crystal & space group & system & theory & remark & result \\
\hline
adatom on Mo(110) & - & reaction Mo* + 2 CO(g) → Mo(CO)2(g) at the added Mo atom (originally bonded to 4 Mo), periodic surface cell, 1.75 nm² in area & RPBE//r²SCAN+rVV10 & not checked against measurements & overall energy of reaction per atom etched 1.90 eV \\
H$_2$O adsorbed on the O-precovered (13.0 nm⁻²), Ni/Si-terminated NiSi(111) surface & - & slab area 1.16 × 10⁻¹⁴ cm² per cell & rev-vdW-DF2 & this method missed its lab check on clean surfaces; the surface itself rearranges; the layer rearranges into a lower form than its reference; the layer has a lower arrangement that the search missed; may include a further rebuilding of the surface & energy of adsorption (negative = exothermic) -1.09 eV; change in adsorption energy relative to the clean surface (positive = weaker binding) -0.50 eV \\
wurtzite AlN & P63mc & Hf on Al's site next to Zr on Al's site, charge 0, spin 1, about Cs symmetry, nucleus: Hf with 5 N at 2.05 to 2.88 Å, part of the defect, 2.84 Å from the atom with the most spin & PBEsol on HSE06 geometries & the ground state is unsure & ∫(ρ↑ − ρ↓) dV over the atom's Voronoi cell 0.451 electrons \\
c-BN & - & Si interstitial (Si$_{\mathrm{i}}$), net charge +2 per defect, number density 1 x 10^20/cm^3, scattering by free charge carriers excluded & r²SCAN + T-matrix and Boltzmann transport & this method missed its lab check on dopants that give free carriers; the defect's scattering is probably a little low & lattice thermal conductivity at 300 K with a boundary scattering length of 20 nm 47.6 W/m-K; lattice thermal conductivity at 300 K with a boundary scattering length of 100 nm 95.7 W/m-K; lattice thermal conductivity at 300 K with a boundary scattering length of 1000 nm 138 W/m-K \\
a shorted capacitor of polar (Pca21) Hf0.5Zr0.5O2 (001) between O-ended RuO2(100) electrodes & - & 10 cation planes thick, ordered alloy, rutile RuO2 strained to fit the film, abrupt single-domain model, polarization counted from cubic fluorite, planes counted from the interface that the polarization points away from & r²SCAN+rVV10 & not checked against measurements & out-of-plane polar displacement of cations relative to anions in cation layer 8 0.22 Å; out-of-plane polar displacement of cations relative to anions in cation layer 9 0.21 Å \\
amorphous Ga$_2$O$_3$ & - & O atom (bonded to 3 Ga at 1.86 to 1.90 Å) (the 3rd highest in coupling of 4 such), pristine structure from quench run 7 & r²SCAN with semicore states & such values missed their lab check; a learned potential made the glass & C_Q(¹⁷O) 5.96 MHz \\
gas-phase e⁻ + Fe(CO)$_3$(C5H5N) → [Fe(CO)$_3$]⁺ + C5H5N + 2 e⁻ & - & py: pyridine & r²SCAN-D4//ωB97X-D3(BJ) & not checked against measurements & thermochemical threshold at 0 K 9.36 eV \\
Pca2_1 Hf$_{0.5}$Zr$_{0.5}$O$_2$(001) ferroelectric capacitor with Si-terminated CoSi$_2$(001) electrodes under short-circuit boundary conditions & - & 8 cation planes thick, ordered alloy, fluorite-type CoSi2 strained to fit the film, abrupt single-domain model, polarization counted from cubic fluorite, with 1/2 O removed and 1/2 F added for each outermost cation at its top interface, at the top electrode & LDA on r²SCAN+rVV10 geometries & the same calculation in r2SCAN+rVV10 missed its lab check; the electrode is strained by up to 5.1%; includes any change in the interface's bonding & change in electron Schottky barrier height on polarization reversal (P away from minus toward the electrode) -0.62 eV \\
non-crystalline Ga-Zn oxide of metal composition Ga:Zn = 1:5 & - & O atom (bonded to 4 Zn; 3.32 Å from the defect) at interstitial H (charge -1; as a hydroxyl; nearest metals Zn at 2.3 Å, Zn at 2.3 Å, Zn at 2.4 Å, Zn at 2.6 Å and Zn at 2.9 Å) & DFT-r2SCAN & such values missed their lab check; a learned potential made the glass; it may ionize in a larger cell; metals trap two of the electrons, and in HSE06 such forms are almost never as stable as charge +1; includes a lasting rearrangement of the glass & C_Q(¹⁷O) 1.79 MHz; η (EFG) 0.49 \\
zinc-blende SiC & - & substitutional Au on the Si site (Au$_{\mathrm{Si}}$), 3C polytype, charge +1, spin 1, about C1 symmetry, nucleus: C with 4 Si at 1.88 to 1.89 Å, 5.48 Å from the atom with the most spin, mean of 2 alike & DFT-HSE06 & the ground state is unsure & smallest-magnitude principal value of the ¹³C hyperfine tensor 5.23 MHz; ¹³C hyperfine tensor eigenvalue with the second-largest absolute value 5.27 MHz; ¹³C hyperfine tensor eigenvalue with the largest absolute value 11.7 MHz; core polarisation term of the ¹³C isotropic HFCC -2.18 MHz \\
fluorine-terminated bixbyite-type Y$_2$O$_3$(111) with a F surface density of 3.1 nm⁻² & - & reaction Y(OCH3)* + F* + CH3OH(g) → Y(OCH3)2* + HF(g) at a top Y atom (originally bonded to 3 O and 3 F), periodic surface cell, 1.94 nm² in area & rev-vdW-DF2//r²SCAN+rVV10 & not checked against measurements & reaction energy of ligand uptake 0.52 eV \\
a bilayer of HfSSe (S-Hf-Se from the bottom) on SnS2 midway between AbC AbC and AbC BcA stacking & - & sites lettered from the bottom, anions in capitals, strained to a common lattice & rev-vdW-DF2 & not checked against measurements; sensitive to the choice of valence shells & ΔE relative to AbC AbC stacking 23.09 meV per unit cell; spacing of the atomic planes bounding the van der Waals gap 3.093 Å \\